According to transition-state theory on rev-vdW-DF2//r²SCAN+rVV10, tricarbonyl(trimethylenemethane)ruthenium adsorbed on a full inhibitor layer of 2,2,6,6-tetramethyl-3,5-heptanedione (enol) (bound by Hthd → C11H19O2* + ½ H2; 1.9 per nm²) on bare Ru(0001) surface (lateral cell area 1.57 nm², under 10 Pa of gas) (remark: not checked against measurements; the adsorbed precursor has a lower state, perhaps behind a barrier; with estimated vibrations) has a log10(θ) at adsorption-desorption equilibrium for the intact molecule, 250 °C, reactions ignored of -10.0.

According to transition-state theory on HSE06-D3(BJ)//r²SCAN+rVV10, tricarbonyl(trimethylenemethane)ruthenium adsorbed on a full inhibitor layer of 3-hexyne (bound by hexyne + H* → C6H11*; 2.5 per nm²), less one molecule per cell, on a-HfO<sub>2</sub> with an OH site density of 6.7 sites/nm² (lateral cell area 1.19 nm², under 10 Pa of gas) (remark: not checked against measurements; one patch of a glass that a learned potential made; with estimated vibrations) has a log10(θ) at adsorption-desorption equilibrium for the intact molecule, 250 °C, reactions ignored of -5.8.

At the transition-state theory on r²SCAN+rVV10 level, tetrakis(tert-butoxo)hafnium adsorbed on a-Si<sub>3</sub>N<sub>4</sub> with 4.3 NH<sub>2</sub>/nm² and 4.3 NH/nm² (lateral cell area 2.33 nm², under 10 Pa of gas) (remark: not checked against measurements; one patch of a glass that a learned potential made; the slab has a lower form) shows a log10(θ) at adsorption-desorption equilibrium for the intact molecule, 250 °C, reactions ignored of -6.5.

At the transition-state theory on HSE06-D3(BJ)//r²SCAN+rVV10 level, bis(cyclopentadienyl)dimethylhafnium adsorbed on a full inhibitor layer of acetic acid (bound by AcOH + OH* → C2H3O2* + H2O; 3.4 per nm²), less one molecule per cell, on amorphous SiO2 with 4.1 OH per nm² (1.45 nm² cell, gas at 10 Pa) (remark: not checked against measurements; one patch of a glass that a learned potential made; the slab has a lower form; with estimated vibrations) shows a log10(θ) at adsorption-desorption equilibrium for the intact molecule, 250 °C, reactions ignored of -6.6.

According to transition-state theory on r²SCAN+rVV10, 1,2,4-triazole adsorbed on a-Al<sub>2</sub>O<sub>3</sub> with an OH site density of 7.2 sites/nm² (lateral cell area 1.11 nm², under 10 Pa of gas) (remark: not checked against measurements; includes a surface proton's move; one patch of a glass that a learned potential made; the slab has a lower form) has a log10(θ) at adsorption-desorption equilibrium for the intact molecule, 250 °C, reactions ignored of -0.1.

At the transition-state theory on optB88-vdW//r²SCAN+rVV10 level, tetrakis(dimethylamido)hafnium adsorbed on a full inhibitor layer of butylphosphonic acid (bound by BuPO3H2 → PC4H10O3* + ½ H2; 5.4 per nm²), less one molecule per cell, on bare W(110) (1.48 nm² cell, gas at 10 Pa) (remark: not checked against measurements; the reference layer relaxed to a lower form; with estimated vibrations) shows a log10(θ) at adsorption-desorption equilibrium for the intact molecule, 250 °C, reactions ignored of -7.4.

According to transition-state theory on r²SCAN+rVV10, (diisopropylamino)silane adsorbed on a full inhibitor layer of butanethiol (bound by BuSH → C4H9S* + ½ H2; 5.9 per nm²) on bare Mo(110) (1.54 nm² cell, gas at 10 Pa) (remark: not checked against measurements; with estimated vibrations) has a log10(θ) at adsorption-desorption equilibrium for the intact molecule, 250 °C, reactions ignored of -10.5.

At the transition-state theory on r²SCAN+rVV10 level, bis(tert-butylimido)bis(dimethylamido)molybdenum adsorbed on a-TiO<sub>2</sub> with an OH site density of 4.1 sites/nm² (lateral cell area 1.46 nm², under 10 Pa of gas) (remark: not checked against measurements; one patch of a glass that a learned potential made) shows a log10(θ) at adsorption-desorption equilibrium for the intact molecule, 250 °C, reactions ignored of -4.1.

According to transition-state theory on ωB97M-V//r²SCAN+rVV10, H2O adsorbed on a full inhibitor layer of butanal (bound by butanal + H* → C4H9O*; 3.0 per nm²) on hydroxylated ZrO<sub>2</sub>(-111) in the monoclinic phase, with 4.5 bridging OH/nm² (lateral cell area 1.33 nm², under 10 Pa of gas) (remark: r2SCAN+rVV10 missed its lab check on layers' densities and losses) has a log10(θ) at adsorption-desorption equilibrium for the intact molecule, 250 °C, reactions ignored of -0.5.